Crystal; Symmetry; Case; Method; Remark; Result; lab value
Se; Pmma; (100) biaxial strain, ε = +1.2%; DFT-PBEsol; -; "density of states within about 0.2 eV of the Fermi level 0.480 states/eV per atom; energy relative to the unstrained cell 1.510 meV/atom; mean in-plane stress, positive in tension 1.217 GPa"; -
γ-MoC; P-6m2; -; DFT-PBEsol; -; "density 8.842 g/cm³; mean distance to the nearest neighbour 2.179 Å; lattice constant a 2.889 Å; lattice constant c 2.804 Å; mean distance from the C site to its 6 nearest neighbours 2.179 Å"; density 8.774 g/cm³ (WC type, 298 K, theoretical, from lattice constants), a = 2.898, c = 2.809 Å (WC type, 298 K)
TaMo2CrN4; P3m1; at 6 GPa; DFT-PBEsol; doubtful; change in volume -1.569 %; -
ordered WSe1.5S0.5; -; 2D form, ε_biax = +1% in plane; DFT-PBE; -; lowest optical phonon at the zone centre (negative if imaginary) 95.29 cm⁻¹; -
CuAlSSe; Pmm2; -; DFT-PBEsol; -; bulk modulus 82 GPa; -
AsI3; -; 2D form; DFT-PBEsol; -; "lattice constant a 7.080 Å; mean distance to the nearest neighbour 2.845 Å; height between the outermost atoms 3.322 Å; shortest distance from As to its first shell of neighbours 2.845 Å; longest distance from As to its first shell of neighbours 2.845 Å"; -
TiTa; Cmmm; uniaxial strain ∥ [100]: +1.2%; CHGNet 0.3.0 (machine-learned potential); without LO-TO splitting; highest zone-center phonon frequency 146 cm⁻¹; -
ordered SnSe0.5Te0.5; R-3m; -; DFT-PBE; -; "density 6.088 g/cm³; mean distance to the nearest neighbour 3.084 Å; lattice constant a 4.411 Å; lattice constant c 21.56 Å; mean distance from the Sn site to its 6 nearest neighbours 3.118 Å"; -
willemite-II Si3N4; -; biaxially strained by -1.5% in the (001) plane, cell otherwise fixed; DFT-PBEsol; -; static dielectric constant 10; unstrained Si3N4 (phase not stated): static permittivity 7 (microwave)
NbMoN2; P-6m2; -; PET-MAD-S 1.6 (machine-learned potential); -; volume 10 Å³ per atom; -
AlPO4; I-4; -; AM05; -; mean electron effective mass 1.28 electron masses; -
Sb2S3; R-3m; -; PBE+D3(BJ); -; "shear modulus (Hill average) 25.42 GPa; Young's modulus (Hill average) 62.49 GPa; elastic constant C11 101.3 GPa; elastic constant C12 28.48 GPa; elastic constant C13 20.56 GPa"; -